r2SCAN+rVV10 predicts that initially unpassivated HfN(100) with fluorine adsorbed to an areal density of 19.6 atoms/nm² (cell area 0.81 nm²) (remark: a rebuilt layer, which a real surface needn't reach; the slab may be too thin) has a work function of 7.14 eV and a change in work function from the unmodified surface of 4.69 eV.
rev-vdW-DF2//r2SCAN+rVV10 predicts that initially unpassivated ZrN(100) with sulfur adsorbed to an areal density of 1.2 atoms/nm² (cell area 0.84 nm²) has a work function of 3.97 eV and a change in work function from the unmodified surface of 1.25 eV.
rev-vdW-DF2 gives an adlayer of dmap on Al/Cu-terminated θ-CuAl2(101) (1.41 nm² cell, dmap: 1-dimethylamino-2-propoxide) a work function (4.3 per nm²) of 3.10 eV and a mean Bader charge per adsorbate (4.3 per nm²) of -0.87 e.
rev-vdW-DF2 predicts that an adlayer of CO on Al/Cu-terminated η2-CuAl(001) (axes b < c < a) (1.23 nm² cell) has a work function (8.1 per nm²) of 4.73 eV, a mean Bader charge per adsorbate (8.1 per nm²) of -0.36 e, a work function (9.7 per nm²) of 4.94 eV, a mean Bader charge per adsorbate (9.7 per nm²) of -0.41 e, a work function (12.2 per nm²) of 5.28 eV and a mean Bader charge per adsorbate (12.2 per nm²) of -0.39 e.
rev-vdW-DF2 predicts that surface-bound CH₃C on the (100) facet of rhodium (A = 1.16 nm²) (remark: the surface itself rearranges; a forced packing, past saturation) has a work function (13.8 per nm²) of 3.07 eV and a mean Bader charge per adsorbate (13.8 per nm²) of -0.30 e.
rev-vdW-DF2 predicts that an adsorbed CO layer on ZrAl₃(110) (D0₂₃ structure, Al-terminated) (A = 1.47 nm²) has a work function (8.2 per nm²) of 5.01 eV, a mean Bader charge per adsorbate (8.2 per nm²) of -0.62 e, a work function (10.2 per nm²) of 5.09 eV, a mean Bader charge per adsorbate (10.2 per nm²) of -0.60 e, a work function (12.2 per nm²) of 5.46 eV and a mean Bader charge per adsorbate (12.2 per nm²) of -0.65 e.
rev-vdW-DF2//r2SCAN+rVV10 predicts that Br adsorbed on clean Ru(101̄0), coverage 4.4 nm⁻² (cell area 0.92 nm²) (remark: r2SCAN+rVV10 missed its lab check on level shifts; r2SCAN+rVV10's magnetism here may be an artefact) has a work function of 5.22 eV and a change in work function from the unmodified surface of 0.21 eV.
r2SCAN+rVV10 gives I adsorbed on clean W(110), coverage 3.5 nm⁻² (cell area 0.85 nm²) (remark: this method missed its lab check on level shifts) a work function of 4.10 eV and a change in work function from the unmodified surface of -0.83 eV.